Calculated properties

| compound | space group | theory | calculated smallest direct gap [eV] |
|---|---|---|---|
| Cl6KLiPd | P312, no. 149 | DFT-PBEsol | 1.582 |